Simulation summary

1. alpha-quartz silicon(IV) oxide, Se on the O site, global-minimum configuration found for each charge state: r²SCAN (remark: the supercell may bias an open shell's anisotropy; not checked against measurements) dE_f/dε_∥ ((001) biaxial strain, tension positive, charge state +1, E<sub>F</sub> = E<sub>VBM</sub>) -83 meV/%, strain sensitivity of the defect formation energy under [100] uniaxial tensile stress, signed minimum over orientations (q = +1, Fermi level at VBM) -72 meV/%, max ∂E<sub>form</sub>/∂ε for [100] uniaxial stress, tension positive, maximum taken over orientations, charge state q = +1, ε<sub>F</sub> = VBM -15 meV/%
2. monoclinic hafnium(IV) oxide (P2<sub>1</sub>/c, no. 14), vanadium on the Hf site, global-minimum configuration found for each charge state: HSE06 (remark: the supercell may bias an open shell's anisotropy; not checked against measurements) rate of change of formation energy with (001) in-plane biaxial tensile strain at charge 0 134 meV/%, strain coefficient of the formation energy for uniaxial stress along [100], tension positive, charge state q = 0 41 meV/%
3. sapphire (aluminum(III) oxide), Ru on the Al site, global-minimum configuration found for each charge state: HSE06 (remark: the supercell may bias an open shell's anisotropy; not checked against measurements) dE_f/dε_∥ ((001) biaxial strain, tension positive, charge state +1, E<sub>F</sub> = E<sub>VBM</sub>) -65 meV/%, strain sensitivity of the defect formation energy under [100] uniaxial tensile stress, signed minimum over orientations (q = +1, Fermi level at VBM) -32 meV/%, max ∂E<sub>form</sub>/∂ε for [100] uniaxial stress, tension positive, maximum taken over orientations, charge state q = +1, ε<sub>F</sub> = VBM -6 meV/%
4. beta-Si3N4 (P63/m), Pt on Si's site, in its lowest form at each charge: HSE06 (remark: the supercell may bias an open shell's anisotropy; not checked against measurements) dE_f/dε_∥ ((001) biaxial strain, tension positive, charge state +1, E<sub>F</sub> = E<sub>VBM</sub>) -142 meV/%, strain sensitivity of the defect formation energy under [100] uniaxial tensile stress, signed minimum over orientations (q = +1, Fermi level at VBM) -167 meV/%, max ∂E<sub>form</sub>/∂ε for [100] uniaxial stress, tension positive, maximum taken over orientations, charge state q = +1, ε<sub>F</sub> = VBM 41 meV/%
5. β-gallium sesquioxide, complex of C on the O site and C on the O site, global-minimum configuration found for each charge state: HSE06 (remark: the supercell may bias an open shell's anisotropy; not checked against measurements) dE_f/dε_∥ ((001) biaxial strain, tension positive, charge state -1, E<sub>F</sub> = E<sub>VBM</sub>) -245 meV/%, linear coefficient of E<sub>f</sub>(ε) for uniaxial stress in the [100] direction, ε > 0 in tension, charge state -1, ε<sub>F</sub> at the VBM -94 meV/%
6. rutile tin(IV) oxide (P4<sub>2</sub>/mnm, no. 136), Ga on the Sn site, global-minimum configuration found for each charge state: HSE06 (remark: the supercell may bias an open shell's anisotropy; not checked against measurements) rate of change of formation energy with (001) in-plane biaxial tensile strain at charge 0 26 meV/%, strain coefficient of the formation energy for uniaxial stress along [100], tension positive, charge state q = 0 6 meV/%
7. indium gallium zinc oxide (P2/m, no. 10), complex of a Ga-on-Zn antisite and a Zn-on-Ga antisite, cation-ordered phase, lowest-total-energy configuration at each defect charge: HSE06 (remark: the supercell may bias an open shell's anisotropy; not checked against measurements) dE_f/dε_∥ ((001) biaxial strain, tension positive, charge state +1, E<sub>F</sub> = E<sub>VBM</sub>) 63 meV/%, linear coefficient of E<sub>f</sub>(ε) for uniaxial stress in the [100] direction, ε > 0 in tension, charge state +1, ε<sub>F</sub> at the VBM 13 meV/%
8. hafnium zirconate (Pc, no. 7), complex of Ti on the Hf site and H at an interstitial site, ordered phase of the alloy, minimum-energy defect configuration at each q: DD-r²SCAN (remark: the supercell may bias an open shell's anisotropy; not checked against measurements) rate of change of formation energy with (001) in-plane biaxial tensile strain at charge 0 28 meV/%, strain coefficient of the formation energy for uniaxial stress along [100], tension positive, charge state q = 0 8 meV/%
9. magnesium monoxide, Cu on the Mg site, global-minimum configuration found for each charge state: DD-r²SCAN (remark: the supercell may bias an open shell's anisotropy; not checked against measurements) dE_f/dε_∥ ((001) biaxial strain, tension positive, charge state +1, E<sub>F</sub> = E<sub>VBM</sub>) 28 meV/%, linear coefficient of E<sub>f</sub>(ε) for uniaxial stress in the [110] direction, ε > 0 in tension, charge state +1, ε<sub>F</sub> at the VBM 13 meV/%
10. monoclinic zirconium(IV) oxide (P2<sub>1</sub>/c, no. 14), N on the O site, global-minimum configuration found for each charge state: HSE06 (remark: the supercell may bias an open shell's anisotropy; not checked against measurements) dE_f/dε_∥ ((001) biaxial strain, tension positive, charge state +2, E<sub>F</sub> = E<sub>VBM</sub>) -2 meV/%, linear coefficient of E<sub>f</sub>(ε) for uniaxial stress in the [100] direction, ε > 0 in tension, charge state +2, ε<sub>F</sub> at the VBM 14 meV/%